DFT results

tetragonal YC2 in I4/mmm was studied in MS0, where its average DOS within approximately ±0.2 eV of the Fermi level equals 0.242 states/eV per atom and its mean Fermi speed equals 9.648 10⁵ m/s. MoInO4 in I41md was studied in MACE-MPA-0 (machine-learned potential), where its isotropic shear modulus μ (Hill approximation) equals 61.55 GPa, its polycrystalline Young's modulus (Hill) equals 165.9 GPa, its elastic constant C11 equals 306.9 GPa, its elastic constant C12 equals 50.90 GPa, its elastic constant C13 equals 157.9 GPa and its elastic constant C33 equals 332.3 GPa. Within DFT-HSE06, the (100) face of InTi8 in I4/mmm (slab thickness = 8.9 Å) is found to have an average DOS within approximately ±0.2 eV of the Fermi level of 0.927 states/eV per atom. Within vdW-DF-cx, the (001) face of GaBa2Se in Cmcm (slab thickness = 4.5 Å) (remark: doubtful: it includes the strain energy of another functional's geometry) is found to have a surface energy γ of 0.67 J/m2.